compound, space group, system, observed, method, result
MnOs₆Tc, "P6̄m2, no. 187", -, -, r²SCAN, ρ_calc 19.47 g/cm3; cohesive energy 7.29 eV/atom; density of states at the Fermi energy 0.59 per eV per atom
BaCu₃Ga₅, "P4/mbm, no. 127", -, -, r²SCAN, ρ_calc 7.00 g/cm3; signed distance to the hull of all other phases (positive above) 79 meV/atom; cohesive energy 3.35 eV/atom; density of states at the Fermi energy 0.34 per eV per atom
InNi₂Sb₃, "P2₁/m, no. 11", -, -, r²SCAN+rVV10, ρ_calc 8.00 g/cm3; signed distance to the hull of all other phases (positive above) 58 meV/atom; cohesive energy 3.67 eV/atom; density of states at the Fermi energy 0.33 per eV per atom
Ga2RuO5, C2/c, -, -, r²SCAN, ρ_calc 6.69 g/cm3; signed distance to the hull of all other phases (positive above) 66 meV/atom; cohesive energy 4.96 eV/atom
MgPdTe₂, "P4/mmm, no. 123", ISPIN = 1, -, r²SCAN, ρ_calc 6.82 g/cm3; cohesive energy 3.18 eV/atom; density of states at the Fermi energy 0.313 per eV per atom
IrMnNiSnV₄, "Pmmm, no. 47", -, -, r²SCAN, ρ_calc 9.24 g/cm3; signed distance to the hull of all other phases (positive above) 134 meV/atom; cohesive energy 4.87 eV/atom; density of states at the Fermi energy 0.62 per eV per atom
LaInS2, I41/amd, -, -, optB86b-vdW, ρ_calc 4.81 g/cm3; signed distance to the hull of all other phases (positive above) 146 meV/atom
ScF3, P2221, -, "ScF3 (Pm-3m): density 2.5 g/cm³, cohesive energy 5.86 eV per atom (heats of formation)", r²SCAN, ρ_calc 3.44 g/cm3; signed distance to the hull of all other phases (positive above) 41 meV/atom; cohesive energy 5.88 eV/atom
Bi2FeTe5, C2/m, -, -, r²SCAN+rVV10, ρ_calc 7.06 g/cm3; signed distance to the hull of all other phases (positive above) 50 meV/atom; cohesive energy 2.97 eV/atom
B₄Co₂Mn, "Immm, no. 71", -, -, r²SCAN, ρ_calc 6.68 g/cm3; signed distance to the hull of all other phases (positive above) 31 meV/atom; cohesive energy 5.60 eV/atom; density of states at the Fermi energy 0.30 per eV per atom
AgAsGa₂, "P1, no. 1", -, -, r²SCAN+rVV10, ρ_calc 6.70 g/cm3; signed distance to the hull of all other phases (positive above) 36 meV/atom; cohesive energy 3.27 eV/atom; density of states at the Fermi energy 0.15 per eV per atom
Li2Nb3O3, Amm2, -, -, r²SCAN, ρ_calc 6.40 g/cm3; signed distance to the hull of all other phases (positive above) 70 meV/atom; cohesive energy 5.79 eV/atom; density of states at the Fermi energy 0.28 per eV per atom
Ca₃OS₄Ti, "Pca2₁, no. 29", -, -, r²SCAN, ρ_calc 2.62 g/cm3; signed distance to the hull of all other phases (positive above) 163 meV/atom; cohesive energy 5.13 eV/atom
MoTi₃, "Immm, no. 71", -, -, GGA-PBEsol, ρ_calc 6.19 g/cm3; signed distance to the hull of all other phases (positive above) 16 meV/atom; density of states at the Fermi energy 1.36 per eV per atom
C₁₆CrTi₁₅, "Im3̄m, no. 229", -, -, r²SCAN, ρ_calc 4.97 g/cm3; signed distance to the hull of all other phases (positive above) 17 meV/atom; cohesive energy 7.01 eV/atom; density of states at the Fermi energy 0.26 per eV per atom
As₄LaScSr₃, "P2₁/m, no. 11", -, -, r²SCAN, ρ_calc 4.56 g/cm3; cohesive energy 4.26 eV/atom